formula & system & theory & remark & result \\
\hline
conversion of Br$_{2}$ and Si(OH)(SiH$_{3}$)$_{3}$ to SiBr(OH)(SiH$_{3}$)$_{2}$ and SiH$_{3}$Br in an aqueous medium & 1 mol dm⁻³ in pure water, undissociated forms, no explicit solvent & r²SCAN-D4/SMD//B3LYP-D4 & checked against only a few measurements & Gibbs free energy change for the reaction at 25 °C -287.0 kJ/mol \\
uncovered (0001) face of cobalt & surface Co atom (bonded to 9 Co, and to 2 C of the adsorbate; 0.2 Å above the adsorbate-free surface's top heavy atom) beside reacted EtI (split into C2H5 (on Co) and I (on Co)), coverage 1.19 × 10¹⁴ cm⁻² & r²SCAN+rVV10 & other products may be lower & smallest bond length d(Co–Co) 2.46 angstrom; d$_{max}$(Co–Co) 2.53 angstrom; minimum substrate–adsorbate bond length d(Co–C) 2.15 angstrom; maximum Co–C bond distance to the adsorbate 2.35 angstrom \\
gas-phase fragmentation of the rearranged CoOBr⁺ cation to CoO⁺ and atomic bromine & - & ωB97M-V//ωB97X-D3(BJ) & not checked against measurements; unsure, as CCSD(T) disagrees & dissociation energy at 0 K 2.04 eV \\
TiN(001)–monoclinic HfO$_{2}$(010)–TiN(001) sandwich structure & N atom (bonded to 6 Ti at 2.10 to 2.12 Å; 4.2 Å into the electrode from the electrode's outer plane) in a stack & r²SCAN ΔSCF & atoms' shifts narrowly missed their lab check; one small model of the interface; the stack has a lower, rebuilt form & Fermi-level-referenced N 1s binding energy (calibrated with one measured line) 397.03 eV; N 1s core-level shift relative to the mean binding energy inside the electrode 0.00 eV \\